crystal; symmetry; method; electron m* (∥ b) [m_e]; conduction-band effective mass 2° off the bc-plane normal [m_e]; conduction-band effective mass at 2° from the c axis [m_e]
SrNbP2O8; C2/m; r²SCAN; 4.7; 5.0; 14